First-principles data

Q: What does r2SCAN give for Al substituting for Ni at the (101) twin boundary in MnP-type NiSi (most stable site, one solute atom per 1.01 nm²)?
A: The nearest Ni neighbour distance from the Al solute is 2.39 Å, the nearest Si neighbour distance from the Al solute is 2.52 Å, the Bader partial charge of the Al impurity atom is 1.92 e and the aluminum solute atomic volume from Voronoi analysis is 15.1 Å^3.